Simulation summary

HSE06 on r²SCAN geometries gives an In atom (bonded to 4 O; 2.90 Å from the defect) at interstitial H (charge -1; as a hydroxyl; nearest metals Zn at 2.1 Å, Zn at 2.4 Å, In at 2.7 Å, In at 2.8 Å and In at 2.9 Å) in amorphous indium zinc oxide with an atomic In:Zn ratio of 2:1 (remark: such values missed their lab check, which had only other elements; a learned potential made the glass; it may ionize in a larger cell; metals trap two of the electrons, and in HSE06 such forms are almost never as stable as charge +1) a ¹¹⁵In NMR quadrupolar coupling parameter C_Q of -370 MHz.
r²SCAN+rVV10 predicts that the reaction Si-CH3 + CH3OH → Si-OCH3 + CH4 of one molecule with one Si-CH3 bond in carbon-doped oxide (SiCOH) with one CH3 for every three Si (amorphous Si30C10O55H30 model) (attack on Si bonded to 3 O and 1 C, cleaving one 1.83 Å bond to C that carries 3 H and 1 Si, at 108°, 112° and 113° to that bond, site chosen for low TS energy) (remark: the glass is a bond-switching model) has a change in zero-point energy on forming the prereaction complex from the gas-phase molecule and the empty glass of 0.04 eV, a zero-point correction to E_TS, with the free gas and the empty glass as reference of -0.08 eV and a zero-point energy correction to the energy of reaction (from the gas-phase molecule and the empty glass, with the by-product released as free gas) of -0.02 eV.
r²SCAN+rVV10 predicts that the reaction O-H* + Ti(NMe2)4 → O-Ti(NMe2)3* + HNMe2 (first ligand exchange) on Ge(100)-(2×1), with one OH and one H on each dimer, and every OH on the same side of the row (1.28 nm² cell) has a ZPE contribution to the surface reaction barrier E_a, referenced to the adsorbed reactant of -0.07 eV, a ZPE correction to the transition state energy, referenced to the separated reactants of -0.06 eV, a change in zero-point energy on adsorption, before reaction of 0.01 eV and a ΔE_ZPE of the overall reaction, from separated reactants to separated products of 0.03 eV.
RPBE//rev-vdW-DF2 predicts that *CH3CH(CH3)OH → *CH3CH(CH2)OH + *H on PF3*-precovered Mo(110), 3.6 PF3* nm⁻² (supercell area of 1.12 nm²) (remark: any barrier to entering the layer is left out) has a transition-state energy relative to the gas-phase reactant of 0.74 eV.
PBE0-D3(BJ) on r²SCAN+rVV10 geometries predicts that the reaction Si-H + NH3 → Si-NH2 + H2 of one molecule with one Si-H bond in amorphous H12Si108 (a-Si:H, 10 at.% H) (scissile Si–H bond of 1.5 Å, picked for low TS energy, attacked Si bound to H at 1.50 Å and Si at 2.35, 2.36, 2.38 Å, leaving H bound to 1 Si) (remark: a learned potential made the glass; the highest of 2 saddles) has a theoretical gamma-point energy gap of the simulation cell at the TS geometry of 1.65 eV.
r²SCAN gives the H impurity in a Σ7 [-111](321) symmetric tilt boundary of FCC Ir (interstitial site, solute coverage 3.62 atoms/nm²) a shortest H–Ir interatomic distance of 1.72 angstrom, a q_Bader(H solute) of -0.08 e and a grain boundary expansion relative to the clean boundary, measured along the boundary normal of 0.13 angstrom.
r²SCAN on r²SCAN+rVV10 geometries gives a C atom (in C3H9Si; bonded to 3 H and Si; one of 3 alike) of reacted SiMe3Cl (split into C3H9Si (on F) and Cl (on Ga)) on fluorinated β-Ga2O3(010), with 2.9 terminal F and 8.7 bridging F per nm² (coverage 0.73 per nm²) (remark: the surface is metastable, as it has a lower form; other products may be lower) a net Bader charge of the carbon atom in the ground state of -0.72 e, a final-state Bader charge of C, including the core-hole charge of -1.43 e, an adsorbate Bader electron gain in the core-hole state (overstates charge transfer) of 0.08 and a CLS_max − CLS_min for C 1s over like atoms (initial state) of 0.25 eV.
PBEsol on r²SCAN+rVV10 geometries gives a free-standing (101)-oriented anatase TiO2 film (I41/amd, 4 cation layers thick) (2×1 lateral cell, per face 1 × 3 O taken out and 1 × 2 N put in their place, per 39 Å² cell) (remark: not checked against measurements; these methods wrongly put other TiO2 phases below rutile) an energy relative to the bulk rutile (P42/mnm) phase and free NH3 and H2O at 0 K of 690.1 meV per cation and an E_bulk(parent crystal) − E_bulk(rutile, P42/mnm) of -63.4 meV per cation.
r²SCAN+rVV10 predicts that an MFM capacitor at V = 0 (film: Pca21 Hf0.5Zr0.5O2 (001), both electrodes: TiN (111) with Ti termination) (8 cation planes thick, ordered alloy, rock-salt TiN strained to fit the film, abrupt single-domain model, polarization counted from cubic fluorite, with Nb in place of all the outermost cations and 1/2 O added for each outermost cation at its top interface, polarized away from the top interface, at the interface that the polarization points away from) (remark: not checked against measurements; the film became distorted at an interface; the film reconstructed here) has an areal number density of film O to electrode Ti contacts of 34.1 per nm², a minimum O(film)–Ti(electrode) interatomic distance d_min of 2.01 angstrom, an average O(film)–Ti(electrode) bond length of 2.12 angstrom, an areal number density of film Nb to electrode Ti contacts of 22.7 per nm², a minimum Nb(film)–Ti(electrode) interatomic distance d_min of 2.71 angstrom and an average Nb(film)–Ti(electrode) bond length of 3.14 angstrom.
r²SCAN + transition-state theory predicts that F on O's site in amorphous In-Zn oxide (In:Zn = 1:2) (mean over sites) (remark: a learned potential made the glass; not checked against measurements; a lower hop is often missed; one hop doesn't show how mobile it is) has a log10(rate/s⁻¹) of the lowest-barrier F hop to a new site, q = +1, T = 100 °C of -2.7, a log10(rate/s⁻¹) of the lowest-barrier F hop to a new site, q = +1, T = 250 °C of 1.8 and a log10(rate/s⁻¹) of the lowest-barrier F hop to a new site, q = +1, T = 400 °C of 4.3.
G0W0@ωB97X-D3(BJ)//ωB97X-D3(BJ) gives gaseous Ti(NEt2)4 (name: tetrakis(diethylamido)titanium) (remark: not checked against measurements) an electron binding energy of occupied level 1, numbered downward from the highest with degenerate levels taken together of 7.4 eV, an electron binding energy of occupied level 2, numbered downward from the highest with degenerate levels taken together of 8.2 eV, an electron binding energy of occupied level 3, numbered downward from the highest with degenerate levels taken together of 10.2 eV, an electron binding energy of occupied level 4, numbered downward from the highest with degenerate levels taken together of 10.3 eV, an electron binding energy of occupied level 5, numbered downward from the highest with degenerate levels taken together of 10.6 eV and an electron binding energy of occupied level 6, numbered downward from the highest with degenerate levels taken together of 11.8 eV.
binary-encounter-Bethe (BEB) theory on Hartree-Fock orbitals with an ωB97M-V threshold predicts that gaseous MoCl5(SMe) (name: pentachloro(methanethiolato)molybdenum) (remark: not checked against measurements; its ionization threshold is unsure; spin-contaminated) has a total electron-impact ionization cross section at 10 eV of 0.0594 Å², a total electron-impact ionization cross section at 12 eV of 0.306 Å², a total electron-impact ionization cross section at 15 eV of 2.69 Å², a total electron-impact ionization cross section at 20 eV of 8.60 Å², a total electron-impact ionization cross section at 30 eV of 16.7 Å² and a total electron-impact ionization cross section at 50 eV of 23.4 Å².
optB88-vdW//rev-vdW-DF2 gives the Rh(PF3)(a) → Rh(a) + PF3(a) step on the Rh(111) slab with a pre-existing P adlayer of 6.0 atoms per nm² (supercell area of 1.01 nm²) (remark: the same calculation in rev-vdW-DF2 missed its lab check on clean surfaces' barriers; the surface itself rearranges; the barrier may be too high, as the path starts above the reactants' lowest state) a reverse activation energy relative to the separately adsorbed products of 0.89 eV.
CCSD(T)//ωB97X-D3(BJ) gives the vapor-phase abstraction reaction of Ga(CH3)3 with fluorine atoms producing Ga(CH2)(CH3)2 and HF a ΔH_rxn at 298 K of -152.7 kJ/mol.
rev-vdW-DF2 predicts that BH3 adsorbed on the (10-15) surface of Ru precovered with 2.4 Me-amd per nm² (1.69 nm² cell, Me-amd: N,N'-dimethylacetamidinate) (remark: this method missed its lab check on clean surfaces; the clean surface's cell may differ in width) has an E_ads − E_ads(clean surface), positive if weaker of 0.23 eV.
ωB97M-V/SMD//B3LYP-D4 gives the aqueous reaction C2H12O4Si4 (SMILES C[Si]1(C)O[SiH2]O[SiH2]O[SiH2]O1) + HF → SiF(CH3)2(OSiH2OSiH2OSiH2OH) (purely implicit solvation in pure water, undissociated molecules at 1 M) (remark: checked against only a few measurements; the continuum hydrates HF too weakly) a ΔG at 25 °C of -7.5 kJ/mol and an electronic energy difference ΔE_el (products minus reactants) of -43.8 kJ/mol.
HSE06 on r²SCAN geometries predicts that an O atom (bonded to 2 In and 1 Ga at 1.80 to 2.21 Å) in amorphous indium gallium oxide with an atomic In:Ga ratio of 1:1 (quenched, defect-free, sample ID 8) (remark: such values missed their lab check; a learned potential made the glass; the sign means little, as η is near 1) has a ¹⁷O quadrupole coupling constant (C_Q) of 4.71 MHz.
harmonic transition-state theory on optB88-vdW//rev-vdW-DF2 predicts that the reaction CH3CH2OH* + F* → CH3CH2O* + HF* on Pt(111) (remark: the same calculation in rev-vdW-DF2 missed its lab check on barriers; a lower minimum lies just before the saddle) has a log10 of the forward rate constant in site⁻¹ s⁻¹ at 200 °C and unit coverages of 13.0, a log10 of the forward rate constant in site⁻¹ s⁻¹ at 300 °C and unit coverages of 13.1 and a log10 of the forward rate constant in site⁻¹ s⁻¹ at 400 °C and unit coverages of 13.1.
HSE06 ΔSCF on r²SCAN geometries gives the vacancy-Ge pair (v_O–Ge_Y) in cubic Y2O3 in Ia-3 (charge +1, on the Y site with 6 O at 2.25 to 2.33 Å, atom: Ge with 3 O at 1.92 to 1.96 Å, part of the defect) (remark: such values missed their lab check) a Ge 2p binding energy minus that of germanium substituting for yttrium in charge state +1 of -1.37 eV.
DD-PBE0 on HSE06 geometries gives the Hf-Ge pair (Hf_Al–Ge_Al) in wurtzite AlN (charge -1, spin 1/2, about Cs symmetry, nucleus: Al with 4 N at 1.86 to 1.90 Å, 3.33 Å from the atom with the most spin, mean of 2 alike) a spin-up minus spin-down electron count in the atom's Voronoi cell of 0.008 electrons.
r²SCAN predicts that the (001) surface of ZrO2 in P42/nmc (tetragonal structure, 15.7 Å slab, cut between atomic planes 0.56 Å apart, with O outermost on both sides, reconstructed in a cell of 3.60 × 7.20 Å, for the O atom 0.01 Å below the outermost atom) has a Bader effective charge Q of -1.28 e and a minimum O-Zr distance of 1.989 angstrom.
r²SCAN predicts that an O atom (bonded to 1 In and 3 Ga; to 1 In and 2 Ga without the defect; 3.40 Å from the defect) at an O vacancy (charge 0; the missing O was bonded to 3 Ga; nearest metals Ga at 1.6 Å, Ga at 2.5 Å, Zn at 2.6 Å, Ga at 2.6 Å and Ga at 3.3 Å) in a-In–Ga–Zn–O with cation ratio In:Ga:Zn = 1:3:2 (remark: not checked against measurements; a learned potential made the glass; with the core hole its sign may differ) has an initial-state contribution to the O 1s binding energy shift from the average over O atoms in the defect-free film of 0.18 eV and an O 1s binding energy shift without final-state effects, relative to the same atom in the absence of the defect of -0.31 eV.
ωB97X-D3(BJ) predicts that the pre-reaction complex of the gas-phase protolysis In(CH3)(OH)2 + H2O → In(OH)3 + CH4 (S = 0) has an In–C separation for the bond that undergoes scission in the reaction of 2.12 angstrom, a Mayer bond order of the In–C bond broken in the reaction of 1.09, a H–O separation for the bond that undergoes scission in the reaction of 0.98 angstrom, a Mayer bond order of the H–O bond broken in the reaction of 0.92, an In–O distance (bond formed in the reaction) of 2.35 angstrom and a bond order (Mayer) of the In–O bond formed on going from reactants to products of 0.37.
DD-PBE0 on HSE06 geometries gives Fe on Si's site in zinc-blende SiGe in F-43m (an ordered alloy, charge -2, spin 2, about Td symmetry, nucleus: Ge with 4 Si at 2.39 to 2.40 Å, 9.92 Å from the atom with the most spin, mean of 12 alike) a spin-up minus spin-down electron count in the atom's Voronoi cell of 0.002 electrons.